Relaxed structures from a DFT study of interstitial C near the interface of SiO2 on 4H-SiC(11-20)

They can include metastable forms and reference structures, such as a clean host or a free molecule. Learned potentials proposed many of the starting structures, and made any amorphous part.

A periodic cell (C81H4O57Si106, charge +1, net moment 1 μB), relaxed in HSE06:
248
Lattice="10.6618 0 0 0 10.0772 0 0.455 0.5969 26.1351" pbc="T T T"
C 8.123 2.138 0.52
Si 2.829 0.176 0.589
C 2.847 2.099 0.572
C 6.443 9.541 0.594
Si 8.141 0.235 0.701
Si 1.048 2.668 0.742
Si 4.593 5.211 0.714
C 4.573 7.098 0.657
C 10.074 7.248 0.741
Si 6.365 7.642 0.657
C 1.104 9.537 0.696
Si 6.351 2.75 0.757
C 0.958 4.564 0.774
C 6.356 4.618 0.819
Si 9.943 5.381 0.784
Si 1.198 7.697 0.89
Si 0.151 0.202 2.143
Si 5.48 0.171 2.133
Si 9.038 2.755 2.117
C 0.14 2.086 2.233
C 5.478 2.058 2.246
Si 3.716 2.691 2.163
C 3.701 4.575 2.234
C 7.294 7.129 2.219
Si 3.744 7.737 2.238
Si 9.068 7.797 2.225
C 3.705 9.641 2.164
C 9.046 9.685 2.216
C 9.047 4.645 2.268
Si 1.935 5.201 2.276
Si 7.269 5.247 2.303
C 2.005 7.07 2.385
Si 2.84 0.196 3.7
Si 8.152 0.217 3.731
C 2.807 2.087 3.725
C 8.145 2.109 3.701
Si 1.031 2.74 3.746
C 1.054 9.641 3.679
C 6.407 9.63 3.69
Si 6.366 2.705 3.762
C 1.035 4.607 3.805
C 6.363 4.595 3.809
Si 4.595 5.221 3.767
Si 9.921 5.24 3.802
C 4.631 7.116 3.769
C 9.931 7.141 3.787
Si 1.045 7.747 3.831
Si 6.404 7.748 3.755
Si 10.746 0.339 5.075
Si 5.542 0.179 5.236
C 3.8 9.616 5.205
C 5.487 2.072 5.297
C 0.105 2.169 5.259
Si 3.714 2.714 5.26
Si 8.993 2.739 5.267
C 3.703 4.595 5.308
C 9.011 4.606 5.323
Si 1.928 5.201 5.336
Si 7.242 5.231 5.334
C 7.269 7.129 5.313
Si 3.729 7.728 5.304
Si 9.047 7.746 5.319
C 9.05 9.653 5.303
C 1.928 7.122 5.381
C 1.288 9.972 6.377
Si 3.048 0.241 6.729
Si 8.129 0.188 6.847
C 2.838 2.097 6.813
C 8.132 2.077 6.827
Si 1.018 2.652 6.846
Si 6.352 2.689 6.849
C 4.592 7.099 6.845
Si 6.366 7.73 6.847
C 6.362 9.62 6.821
C 1.026 4.557 6.884
C 6.356 4.577 6.864
Si 4.585 5.203 6.857
Si 9.887 5.167 6.872
C 9.881 7.061 6.876
Si 1.033 7.456 6.981
C 0.762 9.242 7.326
C 3.665 9.598 8.346
C 5.464 2.048 8.39
C 10.769 2.021 8.405
Si 3.698 2.679 8.385
Si 8.991 2.678 8.395
C 3.707 4.55 8.397
C 9.008 4.558 8.406
Si 7.231 5.195 8.408
C 7.228 7.087 8.393
Si 3.7 7.696 8.384
Si 8.991 7.703 8.418
C 8.894 9.599 8.441
Si 5.466 10.233 8.381
Si 1.931 5.128 8.451
C 1.954 6.997 8.489
Si 10.603 10.239 8.622
C 2.775 2.042 9.895
C 8.1 2.049 9.937
C 6.349 4.562 9.943
Si 4.577 5.189 9.943
Si 9.903 5.184 9.941
C 4.579 7.083 9.913
C 9.908 7.084 9.936
Si 6.347 7.708 9.935
C 6.293 9.597 9.941
Si 2.767 10.232 9.913
Si 0.997 2.657 9.97
Si 6.328 2.675 9.951
C 1.011 4.534 9.966
Si 1.02 7.688 9.98
C 0.99 9.592 10.011
Si 8.046 10.235 9.973
Si 3.65 2.662 11.443
Si 3.684 7.693 11.445
C 5.423 2.049 11.485
C 10.752 2.055 11.527
Si 8.982 2.674 11.482
C 3.681 4.544 11.468
C 9.019 4.561 11.467
Si 1.914 5.182 11.503
Si 7.242 5.191 11.48
C 1.912 7.076 11.493
C 7.263 7.087 11.453
Si 9.031 7.716 11.483
C 3.642 9.585 11.453
C 8.976 9.604 11.478
Si 5.402 10.235 11.474
Si 10.754 10.238 11.545
C 2.712 2.017 12.914
C 4.631 7.019 12.908
C 8.062 2.03 13.006
Si 6.308 2.671 13.048
C 6.36 4.554 13.025
Si 4.58 5.141 13.018
Si 9.933 5.213 12.987
C 9.936 7.096 13.017
Si 1.055 7.722 13.044
Si 6.363 7.723 12.967
C 6.275 9.614 12.996
Si 2.739 10.215 13
Si 8.054 10.21 13.014
Si 0.996 2.705 13.082
C 1.062 4.601 13.066
C 0.976 9.598 13.052
Si 3.548 2.58 14.441
Si 3.839 7.667 14.41
Si 8.956 2.716 14.456
C 9.016 4.595 14.486
Si 7.266 5.286 14.506
C 7.24 7.146 14.508
Si 8.998 7.685 14.543
C 3.691 9.509 14.491
C 8.961 9.542 14.488
Si 10.67 10.201 14.549
C 5.334 2.027 14.571
C 10.702 2.022 14.607
C 3.705 4.481 14.593
Si 1.975 5.311 14.617
C 2.059 7.19 14.552
Si 5.418 10.207 14.589
H 8.465 9.912 15.394
H 2.847 2.065 15.633
O 4.741 7.256 15.74
O 0.939 5.044 15.835
O 3.024 9.474 15.79
O 6.178 9.454 15.834
O 5.449 2.675 15.865
O 6.41 4.99 15.86
Si 9.996 5.3 15.926
O 9.679 6.906 15.858
O 0.531 9.443 15.892
O 8.437 2.325 15.974
O 0.315 2.43 15.986
Si 4.969 4.264 15.996
Si 6.275 7.811 15.983
Si 1.763 8.395 15.979
Si 9.669 2.797 16.951
O 9.579 4.414 17.223
O 4.338 4.592 17.427
O 6.928 7.486 17.431
O 1.655 7.599 17.363
O 9.686 2.058 18.346
Si 7.153 8.124 18.919
Si 4.539 4.283 18.992
Si 1.712 7.8 18.963
O 8.592 8.877 18.972
O 5.841 9.046 19.145
O 3.286 8.049 19.234
O 4.003 2.816 19.301
O 0.609 8.925 19.343
O 6.103 4.344 19.36
O 3.716 10.44 19.626
Si 9.31 2.117 19.912
O 3.719 5.328 19.879
O 1.379 6.487 19.853
Si 4.397 9.027 19.861
Si 9.818 9.214 19.997
O 7.763 2.477 20.13
O 7.195 7.087 20.145
Si 3.306 1.748 20.256
O 1.717 1.997 20.26
O 9.663 0.663 20.467
Si 6.874 3.714 20.636
O 10.168 3.202 20.735
Si 2.453 5.714 20.795
Si 0.992 2.987 21.306
O 7.739 4.877 21.328
O 1.739 4.411 21.405
O 9.723 8.41 21.386
O 4.59 8.653 21.419
Si 7.175 6.36 21.586
O 5.816 3.252 21.742
O 3.73 1.787 21.811
O 3.02 6.612 22.022
O 5.659 6.365 22.16
Si 4.409 7.368 22.379
Si 5.015 2.221 22.662
O 8.103 7.018 22.734
O 1.022 2.318 22.791
Si 8.993 8.36 22.814
O 5.924 0.948 22.994
O 8.014 9.595 23.145
Si 7.216 0.684 23.919
O 8.106 2.041 23.942
O 4.414 7.883 23.909
O 4.556 2.922 24.033
O 10.137 8.278 23.965
O 10.063 3.798 24.062
Si 0.877 3.154 24.157
O 2.24 4.042 24.352
O 7.614 4.575 24.452
Si 8.668 3.322 24.747
Si 3.662 3.69 25.11
Si 3.982 8.359 25.371
Si 10.33 8.992 25.389
O 6.511 10.492 25.384
O 4.341 5.111 25.537
Si 7.792 5.811 25.51
O 7.47 7.43 25.474
O 1.01 9.95 25.491
O 3.901 9.996 25.466
O 9.194 10.136 25.533
O 0.784 2.47 25.629
H 6.031 2.907 25.731
O 9.398 5.669 25.693
O 2.502 7.75 25.726
H 1.933 5.563 26.037

A periodic cell (C81H4O57Si106, net moment 2 μB), relaxed in HSE06:
248
Lattice="10.6618 0 0 0 10.0772 0 0.455 0.5969 26.1351" pbc="T T T"
C 8.125 2.14 0.512
Si 2.826 0.175 0.613
C 2.849 2.098 0.582
C 4.577 7.098 0.641
Si 6.366 7.643 0.645
C 6.443 9.543 0.59
Si 8.145 0.238 0.685
Si 4.595 5.21 0.72
C 10.081 7.243 0.665
C 1.104 9.538 0.727
Si 1.048 2.661 0.766
Si 6.352 2.748 0.765
C 0.961 4.555 0.776
C 6.358 4.617 0.82
Si 9.948 5.375 0.775
Si 1.201 7.692 0.855
Si 5.473 0.171 2.143
Si 9.044 2.759 2.119
Si 9.077 7.796 2.136
Si 0.153 0.194 2.203
Si 3.72 2.689 2.18
C 3.709 4.573 2.24
C 7.306 7.131 2.193
Si 3.753 7.734 2.228
C 3.7 9.638 2.182
C 9.04 9.686 2.191
C 0.143 2.08 2.255
C 5.483 2.059 2.252
C 9.054 4.644 2.263
Si 1.937 5.186 2.282
Si 7.277 5.247 2.305
C 2.019 7.055 2.334
C 9.949 7.136 3.64
Si 2.831 0.186 3.738
Si 8.138 0.253 3.704
C 2.817 2.08 3.734
C 8.148 2.126 3.688
C 4.672 7.119 3.74
Si 6.422 7.753 3.737
C 1.056 9.626 3.745
C 6.385 9.638 3.702
Si 1.035 2.706 3.787
Si 6.371 2.712 3.773
C 1.039 4.591 3.813
C 6.376 4.6 3.816
Si 4.606 5.221 3.779
Si 9.932 5.237 3.805
Si 1.077 7.735 3.781
Si 9.03 7.857 5.077
C 9.015 9.712 5.231
Si 0.163 0.196 5.283
Si 5.5 0.182 5.27
C 0.151 2.076 5.311
C 5.493 2.074 5.307
Si 3.714 2.704 5.284
Si 9.029 2.682 5.277
C 3.708 4.589 5.314
C 9.037 4.566 5.333
Si 1.929 5.219 5.339
Si 7.278 5.225 5.346
C 2.047 7.114 5.269
C 7.308 7.131 5.3
Si 3.787 7.74 5.27
C 3.73 9.632 5.278
C 10.225 7.437 6.329
Si 2.857 0.212 6.827
C 8.14 2.042 6.837
C 2.833 2.087 6.826
C 4.613 7.105 6.836
Si 1.244 7.842 6.765
C 6.367 9.61 6.829
C 1.094 9.697 6.832
Si 8.14 10.226 6.824
Si 1.04 2.666 6.86
Si 6.368 2.684 6.856
C 1.028 4.553 6.871
C 6.369 4.579 6.871
Si 4.592 5.209 6.856
Si 6.391 7.724 6.857
Si 9.861 4.985 6.965
C 9.649 6.715 7.326
C 10.787 2.033 8.403
C 5.466 2.057 8.395
Si 8.99 2.599 8.431
Si 3.691 2.692 8.379
C 3.685 4.581 8.393
Si 1.898 5.208 8.396
Si 7.229 5.17 8.433
C 1.904 7.113 8.369
Si 3.702 7.72 8.377
C 3.697 9.611 8.375
C 9.018 9.568 8.382
Si 0.145 10.218 8.384
Si 5.472 10.237 8.38
C 8.966 4.434 8.492
C 7.162 7.075 8.457
Si 8.901 7.693 8.614
C 2.781 2.046 9.899
Si 1.003 2.671 9.948
C 1.016 4.565 9.944
Si 4.561 5.188 9.944
C 4.543 7.08 9.926
Si 1.006 7.711 9.934
C 1.006 9.599 9.934
C 6.327 9.592 9.933
Si 2.786 10.229 9.915
Si 8.107 10.203 9.943
C 8.095 1.999 9.961
Si 6.331 2.66 9.956
C 6.333 4.549 9.963
Si 9.891 5.165 9.962
C 9.899 7.069 10.047
Si 6.301 7.706 9.967
Si 3.648 2.662 11.441
Si 3.666 7.696 11.448
C 5.422 2.045 11.493
C 10.757 2.059 11.512
Si 8.981 2.658 11.485
C 3.671 4.543 11.473
C 9.009 4.546 11.493
Si 1.905 5.192 11.487
Si 7.233 5.182 11.491
C 1.898 7.085 11.469
C 7.252 7.081 11.477
Si 9.026 7.708 11.547
C 3.657 9.586 11.46
C 8.992 9.591 11.48
Si 5.422 10.233 11.467
Si 10.766 10.236 11.478
C 2.71 2.016 12.915
C 4.622 7.016 12.912
C 8.06 2.024 13.016
C 6.352 4.549 13.04
Si 4.572 5.139 13.017
Si 9.924 5.206 13.002
Si 1.046 7.723 13.026
Si 6.355 7.719 12.978
C 0.976 9.6 13.014
C 6.281 9.61 12.999
Si 2.742 10.214 12.992
Si 8.059 10.206 13.006
Si 0.994 2.704 13.065
Si 6.306 2.666 13.051
C 1.056 4.602 13.06
C 9.931 7.088 13.069
Si 3.542 2.577 14.438
Si 3.833 7.666 14.406
Si 8.954 2.711 14.461
C 9.008 4.59 14.506
Si 7.258 5.283 14.517
C 7.233 7.144 14.524
C 2.054 7.19 14.539
C 3.689 9.508 14.488
C 8.96 9.541 14.488
Si 10.671 10.2 14.514
C 5.329 2.025 14.574
C 10.701 2.021 14.595
C 3.696 4.479 14.595
Si 1.966 5.31 14.605
Si 8.993 7.684 14.575
Si 5.417 10.207 14.584
H 8.474 9.935 15.387
H 2.848 2.064 15.634
O 4.728 7.256 15.745
O 0.933 5.054 15.831
O 3.03 9.469 15.793
O 6.169 9.455 15.837
O 5.447 2.676 15.868
O 6.4 4.992 15.874
Si 9.989 5.3 15.937
O 9.655 6.903 15.903
O 0.536 9.445 15.862
O 8.448 2.314 15.986
O 0.326 2.423 15.978
Si 4.959 4.263 15.993
Si 6.262 7.811 15.983
Si 1.762 8.395 15.961
Si 9.687 2.789 16.948
O 9.594 4.403 17.237
O 4.325 4.591 17.426
O 6.907 7.491 17.438
O 1.647 7.606 17.353
O 9.713 2.055 18.348
Si 1.71 7.813 18.949
Si 7.144 8.145 18.912
Si 4.534 4.287 18.989
O 8.584 8.9 18.952
O 5.835 9.076 19.139
O 3.287 8.054 19.218
O 4.026 2.809 19.301
O 0.606 8.942 19.326
O 6.096 4.367 19.362
O 3.683 10.442 19.632
Si 9.315 2.128 19.908
O 3.7 5.318 19.88
O 1.376 6.508 19.852
Si 4.388 9.039 19.852
Si 9.812 9.228 19.977
O 7.767 2.5 20.107
O 7.191 7.116 20.146
Si 3.307 1.761 20.261
O 1.723 2.035 20.262
O 9.656 0.672 20.466
Si 6.876 3.73 20.629
O 10.165 3.209 20.745
Si 2.444 5.729 20.798
Si 0.989 3.007 21.32
O 7.743 4.896 21.312
O 1.716 4.44 21.42
O 9.711 8.409 21.354
O 4.591 8.662 21.406
Si 7.179 6.377 21.581
O 5.827 3.261 21.741
O 3.738 1.801 21.812
O 3.024 6.628 22.017
O 5.661 6.376 22.152
Si 4.415 7.383 22.376
Si 5.024 2.234 22.667
O 8.111 7.032 22.726
O 1.029 2.325 22.797
Si 8.996 8.379 22.792
O 5.929 0.956 22.989
O 8.009 9.607 23.118
Si 7.222 0.69 23.918
O 8.106 2.051 23.933
O 4.431 7.912 23.897
O 10.164 8.326 23.916
O 4.561 2.932 24.035
O 10.065 3.795 24.054
Si 0.881 3.158 24.171
O 2.248 4.039 24.351
O 7.612 4.579 24.442
Si 8.668 3.329 24.75
Si 3.664 3.686 25.125
Si 3.99 8.372 25.366
Si 10.338 9.012 25.359
O 6.509 10.493 25.375
O 4.342 5.111 25.54
Si 7.791 5.806 25.512
O 7.476 7.426 25.462
O 0.996 9.992 25.516
O 3.903 10.008 25.479
O 9.175 10.135 25.501
O 0.782 2.48 25.641
H 6.033 2.907 25.737
O 9.396 5.647 25.689
O 2.501 7.77 25.675
H 1.944 5.549 26.042

A periodic cell (C81H4O57Si106, charge -1, net moment 1 μB), relaxed in HSE06:
248
Lattice="10.6618 0 0 0 10.0772 0 0.455 0.5969 26.1351" pbc="T T T"
C 8.139 2.088 0.519
Si 2.843 0.119 0.589
C 2.861 2.045 0.568
C 4.592 7.044 0.643
C 6.461 9.491 0.589
Si 8.158 0.181 0.706
Si 4.607 5.157 0.721
C 10.087 7.194 0.725
Si 6.383 7.592 0.658
C 1.114 9.481 0.668
Si 1.058 2.608 0.752
Si 6.366 2.698 0.768
C 0.969 4.501 0.767
C 6.371 4.567 0.822
Si 9.958 5.323 0.792
Si 1.215 7.638 0.866
Si 0.17 0.138 2.133
Si 5.497 0.118 2.141
Si 9.06 2.699 2.135
C 3.725 9.584 2.15
C 0.155 2.02 2.224
C 5.497 2.006 2.245
Si 3.731 2.633 2.175
C 3.718 4.516 2.23
C 7.31 7.08 2.211
Si 3.757 7.68 2.232
Si 9.086 7.745 2.228
C 9.059 9.631 2.208
C 9.061 4.592 2.268
Si 1.945 5.126 2.283
Si 7.285 5.197 2.313
C 2.023 6.993 2.34
C 1.077 9.559 3.616
Si 2.848 0.132 3.701
Si 8.18 0.172 3.747
C 2.827 2.027 3.716
C 8.166 2.064 3.708
C 4.653 7.064 3.749
C 6.424 9.589 3.691
Si 1.04 2.65 3.769
Si 6.39 2.657 3.772
C 1.042 4.522 3.798
C 6.38 4.548 3.809
Si 4.605 5.169 3.774
Si 9.94 5.182 3.813
C 9.944 7.087 3.778
Si 1.076 7.674 3.793
Si 6.417 7.706 3.755
Si 0.183 0.129 5.14
Si 5.537 0.146 5.244
C 0.137 2.014 5.246
C 3.805 9.571 5.202
C 5.506 2.038 5.295
Si 3.723 2.663 5.272
Si 9.052 2.669 5.29
C 3.715 4.543 5.302
C 9.037 4.559 5.333
Si 7.262 5.189 5.34
C 1.963 7.005 5.299
C 7.272 7.088 5.31
Si 3.728 7.685 5.277
Si 9.049 7.715 5.32
C 9.055 9.603 5.302
Si 1.919 5.114 5.353
C 1.254 9.433 6.443
Si 2.917 10.219 6.723
C 2.872 2.032 6.791
Si 4.575 5.191 6.848
C 4.587 7.091 6.836
Si 1.065 7.642 6.804
Si 6.361 7.73 6.837
C 6.374 9.618 6.827
Si 8.163 0.181 6.861
C 8.146 2.074 6.857
Si 0.976 2.316 6.948
Si 6.358 2.676 6.853
C 1.018 4.487 6.885
C 6.353 4.569 6.867
Si 9.935 5.174 6.875
C 9.92 7.098 6.865
C 0.797 0.394 7.287
C 5.448 2.066 8.399
Si 3.661 2.68 8.353
Si 8.937 2.763 8.448
C 3.675 4.572 8.387
C 8.976 4.631 8.409
Si 1.885 5.182 8.391
Si 7.216 5.236 8.399
C 1.898 7.107 8.403
C 7.227 7.122 8.388
Si 3.672 7.723 8.364
Si 9.013 7.738 8.402
C 3.656 9.609 8.357
Si 5.44 10.248 8.37
C 8.916 9.62 8.468
C 10.643 2.222 8.641
Si 10.569 0.343 8.761
C 2.741 2.084 9.902
C 6.325 4.596 9.942
Si 4.549 5.215 9.925
Si 9.892 5.234 9.935
C 4.558 7.107 9.904
C 9.894 7.125 9.943
Si 1 7.747 9.943
Si 6.329 7.741 9.916
C 6.275 9.627 9.945
Si 2.733 10.268 9.899
C 8.045 2.086 9.974
Si 6.292 2.705 9.954
Si 0.971 2.77 10.042
C 1.015 4.637 9.986
Si 8.028 10.265 9.97
C 0.965 9.631 10.069
Si 3.621 2.699 11.437
C 7.249 7.126 11.449
Si 3.671 7.74 11.427
C 5.392 2.088 11.499
Si 8.962 2.712 11.49
C 3.663 4.583 11.472
C 9.003 4.601 11.472
Si 7.225 5.228 11.467
Si 1.906 5.252 11.501
C 1.901 7.137 11.484
Si 9.018 7.763 11.471
C 3.626 9.629 11.457
C 8.961 9.651 11.497
Si 5.383 10.274 11.466
C 10.734 2.108 11.595
Si 10.746 10.284 11.576
C 2.692 2.058 12.928
C 4.617 7.061 12.903
C 8.041 2.072 13.028
Si 6.288 2.709 13.045
C 6.345 4.594 13.027
Si 4.566 5.183 13.005
Si 9.919 5.256 12.98
C 9.923 7.139 13.018
Si 1.043 7.771 13.031
Si 6.349 7.765 12.952
C 6.261 9.655 12.999
Si 2.726 10.255 12.998
Si 8.04 10.253 13.018
Si 0.979 2.753 13.112
C 1.052 4.652 13.075
C 0.963 9.642 13.092
Si 3.534 2.621 14.439
Si 3.826 7.708 14.398
Si 8.941 2.758 14.466
C 9.003 4.638 14.492
Si 7.252 5.328 14.497
C 2.046 7.232 14.548
C 7.229 7.188 14.501
Si 8.988 7.728 14.535
C 3.68 9.55 14.492
C 8.948 9.585 14.503
C 5.318 2.067 14.574
C 10.691 2.069 14.641
C 3.692 4.525 14.596
Si 1.959 5.356 14.611
Si 5.405 10.248 14.582
Si 10.66 10.244 14.572
H 8.447 9.945 15.407
H 2.845 2.122 15.645
O 4.726 7.299 15.739
O 0.927 5.091 15.842
O 3.006 9.521 15.79
O 6.162 9.496 15.838
O 5.449 2.72 15.868
O 6.397 5.041 15.862
Si 9.982 5.345 15.921
O 9.662 6.95 15.863
O 0.511 9.48 15.927
O 8.421 2.381 15.995
O 0.302 2.469 16.026
Si 4.96 4.305 15.983
Si 6.261 7.852 15.963
Si 1.75 8.436 15.966
Si 9.652 2.852 16.963
O 9.57 4.469 17.235
O 4.338 4.612 17.431
O 6.913 7.526 17.419
O 1.669 7.623 17.351
O 9.665 2.107 18.359
Si 1.73 7.789 18.946
Si 7.153 8.142 18.905
Si 4.547 4.255 18.98
O 8.599 8.885 18.971
O 3.31 8.009 19.233
O 5.847 9.072 19.163
O 4.043 2.768 19.265
O 6.11 4.32 19.357
O 0.628 8.911 19.35
O 3.659 10.405 19.616
O 1.392 6.467 19.825
Si 9.311 2.117 19.925
O 3.713 5.263 19.898
Si 4.393 9.018 19.861
Si 9.833 9.207 19.993
O 7.196 7.082 20.114
Si 3.313 1.737 20.238
O 1.734 2.04 20.243
O 7.76 2.449 20.165
O 9.694 0.661 20.451
Si 6.872 3.698 20.643
O 10.165 3.196 20.758
Si 2.45 5.701 20.791
Si 0.995 2.99 21.318
O 7.744 4.873 21.302
O 1.71 4.428 21.427
O 9.733 8.401 21.377
O 4.588 8.655 21.419
Si 7.175 6.355 21.556
O 3.756 1.762 21.785
O 5.813 3.254 21.752
O 3.02 6.617 22.001
O 5.653 6.353 22.111
Si 4.414 7.36 22.372
Si 5.028 2.197 22.664
O 8.099 7.01 22.7
O 1.047 2.291 22.782
Si 8.999 8.342 22.808
O 5.95 0.93 22.977
O 8.024 9.579 23.123
Si 7.233 0.66 23.924
O 8.124 2.014 23.933
O 4.441 7.85 23.899
O 4.555 2.877 24.03
O 10.14 8.238 23.951
O 10.081 3.752 24.052
Si 0.898 3.116 24.163
O 2.262 4.002 24.339
O 7.636 4.538 24.444
Si 8.689 3.285 24.765
Si 3.672 3.641 25.128
Si 4 8.311 25.373
Si 10.341 8.943 25.387
O 6.526 10.449 25.374
O 4.361 5.062 25.53
Si 7.807 5.76 25.524
O 7.491 7.378 25.465
O 1.024 9.894 25.454
O 3.918 9.948 25.452
O 9.205 10.092 25.52
O 0.807 2.417 25.617
H 6.053 2.869 25.731
O 9.414 5.608 25.693
O 2.515 7.7 25.685
H 1.947 5.507 26.036

A periodic cell (C81H4O57Si106, charge -1, net moment 1 μB), relaxed in HSE06:
248
Lattice="10.6618 0 0 0 10.0772 0 0.455 0.5969 26.1351" pbc="T T T"
C 8.139 2.089 0.519
Si 2.843 0.119 0.589
C 2.861 2.046 0.568
C 4.592 7.044 0.642
C 6.461 9.492 0.589
Si 8.158 0.182 0.706
Si 4.607 5.157 0.721
C 10.087 7.194 0.725
Si 6.383 7.592 0.657
C 1.114 9.482 0.668
Si 1.058 2.608 0.752
Si 6.366 2.699 0.768
C 0.969 4.502 0.767
C 6.371 4.568 0.822
Si 9.958 5.323 0.792
Si 1.215 7.639 0.866
Si 0.17 0.138 2.133
Si 5.497 0.118 2.141
Si 9.06 2.7 2.135
C 3.725 9.584 2.149
C 0.155 2.02 2.223
C 5.497 2.006 2.245
Si 3.731 2.633 2.175
C 3.718 4.516 2.229
C 7.31 7.08 2.211
Si 3.758 7.68 2.232
Si 9.086 7.745 2.228
C 9.059 9.632 2.208
C 9.061 4.593 2.268
Si 1.945 5.126 2.283
Si 7.285 5.197 2.313
C 2.023 6.993 2.34
C 1.077 9.559 3.616
Si 2.848 0.132 3.701
Si 8.18 0.172 3.747
C 2.827 2.027 3.716
C 8.166 2.064 3.708
C 4.653 7.064 3.749
C 6.424 9.589 3.691
Si 1.04 2.65 3.769
Si 6.39 2.657 3.772
C 1.042 4.523 3.798
C 6.38 4.548 3.809
Si 4.605 5.169 3.774
Si 9.941 5.182 3.813
C 9.945 7.088 3.778
Si 1.075 7.674 3.793
Si 6.417 7.707 3.754
Si 0.183 0.129 5.14
Si 5.537 0.147 5.244
C 0.137 2.014 5.246
C 3.805 9.571 5.202
C 5.507 2.038 5.295
Si 3.723 2.663 5.272
Si 9.052 2.669 5.29
C 3.715 4.543 5.302
C 9.037 4.559 5.333
Si 7.262 5.189 5.34
C 1.963 7.005 5.299
C 7.272 7.088 5.31
Si 3.728 7.685 5.277
Si 9.049 7.715 5.32
C 9.055 9.604 5.302
Si 1.919 5.114 5.353
C 1.254 9.434 6.443
Si 2.917 10.22 6.723
C 2.872 2.032 6.79
Si 4.575 5.191 6.848
C 4.587 7.091 6.836
Si 1.065 7.642 6.803
Si 6.361 7.73 6.837
C 6.374 9.618 6.826
Si 8.163 0.181 6.861
C 8.146 2.075 6.856
Si 0.976 2.316 6.948
Si 6.358 2.676 6.853
C 1.018 4.487 6.885
C 6.353 4.569 6.866
Si 9.935 5.175 6.874
C 9.92 7.099 6.865
C 0.797 0.394 7.286
C 5.448 2.066 8.398
Si 3.661 2.68 8.353
Si 8.937 2.764 8.448
C 3.675 4.572 8.387
C 8.976 4.631 8.408
Si 1.885 5.182 8.391
Si 7.216 5.236 8.399
C 1.898 7.107 8.403
C 7.227 7.123 8.388
Si 3.672 7.724 8.364
Si 9.013 7.738 8.402
C 3.656 9.609 8.357
Si 5.44 10.248 8.37
C 8.916 9.62 8.468
C 10.643 2.222 8.64
Si 10.569 0.343 8.761
C 2.741 2.084 9.902
C 6.325 4.596 9.942
Si 4.549 5.215 9.925
Si 9.892 5.234 9.935
C 4.558 7.107 9.904
C 9.894 7.125 9.943
Si 1 7.747 9.942
Si 6.329 7.741 9.916
C 6.275 9.627 9.945
Si 2.733 10.268 9.899
C 8.045 2.086 9.973
Si 6.292 2.705 9.954
Si 0.971 2.77 10.042
C 1.015 4.637 9.986
Si 8.028 10.266 9.97
C 0.965 9.631 10.069
Si 3.621 2.699 11.437
C 7.249 7.126 11.449
Si 3.67 7.74 11.427
C 5.392 2.088 11.499
Si 8.962 2.712 11.49
C 3.663 4.583 11.471
C 9.003 4.601 11.472
Si 7.225 5.228 11.467
Si 1.906 5.253 11.501
C 1.901 7.137 11.484
Si 9.018 7.763 11.471
C 3.626 9.629 11.457
C 8.961 9.651 11.496
Si 5.382 10.274 11.466
C 10.734 2.108 11.595
Si 10.746 10.284 11.576
C 2.692 2.058 12.927
C 4.617 7.061 12.903
C 8.041 2.072 13.028
Si 6.288 2.709 13.045
C 6.345 4.594 13.027
Si 4.566 5.183 13.005
Si 9.92 5.257 12.98
C 9.923 7.14 13.018
Si 1.043 7.771 13.03
Si 6.349 7.765 12.952
C 6.261 9.655 12.999
Si 2.726 10.255 12.998
Si 8.04 10.253 13.018
Si 0.979 2.753 13.112
C 1.052 4.652 13.075
C 0.963 9.643 13.092
Si 3.534 2.622 14.438
Si 3.826 7.709 14.397
Si 8.941 2.758 14.465
C 9.003 4.638 14.492
Si 7.252 5.328 14.497
C 2.046 7.232 14.548
C 7.229 7.188 14.501
Si 8.988 7.729 14.535
C 3.68 9.55 14.492
C 8.948 9.586 14.503
C 5.318 2.067 14.574
C 10.691 2.069 14.641
C 3.692 4.525 14.595
Si 1.959 5.356 14.611
Si 5.405 10.248 14.581
Si 10.66 10.244 14.572
H 8.447 9.946 15.407
H 2.845 2.122 15.645
O 4.726 7.299 15.739
O 0.927 5.091 15.842
O 3.006 9.521 15.79
O 6.162 9.497 15.838
O 5.449 2.72 15.867
O 6.397 5.042 15.861
Si 9.982 5.345 15.921
O 9.662 6.95 15.863
O 0.511 9.48 15.926
O 8.42 2.381 15.994
O 0.302 2.469 16.026
Si 4.96 4.305 15.983
Si 6.261 7.852 15.963
Si 1.75 8.436 15.966
Si 9.652 2.852 16.962
O 9.57 4.469 17.235
O 4.338 4.613 17.431
O 6.914 7.525 17.419
O 1.668 7.623 17.35
O 9.665 2.107 18.358
Si 1.73 7.79 18.946
Si 7.153 8.141 18.905
Si 4.547 4.257 18.98
O 8.599 8.885 18.971
O 3.31 8.01 19.232
O 5.848 9.072 19.163
O 4.04 2.771 19.266
O 6.11 4.319 19.356
O 0.628 8.911 19.35
O 3.662 10.407 19.615
O 1.392 6.468 19.825
Si 9.311 2.117 19.925
O 3.715 5.267 19.897
Si 4.394 9.019 19.86
Si 9.833 9.207 19.993
O 7.197 7.081 20.113
Si 3.312 1.738 20.238
O 1.733 2.036 20.243
O 7.76 2.449 20.165
O 9.693 0.661 20.451
Si 6.871 3.698 20.643
O 10.166 3.196 20.758
Si 2.451 5.702 20.791
Si 0.995 2.989 21.317
O 7.743 4.872 21.302
O 1.713 4.426 21.424
O 9.733 8.401 21.377
O 4.588 8.655 21.419
Si 7.175 6.355 21.556
O 3.756 1.761 21.785
O 5.812 3.254 21.751
O 3.02 6.617 22.001
O 5.653 6.354 22.111
Si 4.414 7.36 22.372
Si 5.027 2.197 22.663
O 8.099 7.01 22.7
O 1.047 2.292 22.781
Si 8.999 8.342 22.808
O 5.95 0.931 22.977
O 8.024 9.579 23.123
Si 7.233 0.661 23.924
O 8.124 2.015 23.933
O 4.441 7.851 23.898
O 4.554 2.877 24.03
O 10.14 8.238 23.951
O 10.081 3.752 24.052
Si 0.897 3.117 24.163
O 2.261 4.003 24.339
O 7.636 4.538 24.444
Si 8.689 3.285 24.765
Si 3.672 3.642 25.128
Si 4 8.312 25.373
Si 10.341 8.944 25.387
O 6.526 10.45 25.374
O 4.361 5.062 25.529
Si 7.807 5.76 25.524
O 7.491 7.378 25.465
O 1.024 9.895 25.454
O 3.918 9.949 25.451
O 9.205 10.093 25.519
O 0.807 2.417 25.616
H 6.052 2.87 25.731
O 9.414 5.608 25.693
O 2.515 7.701 25.685
H 1.947 5.508 26.036
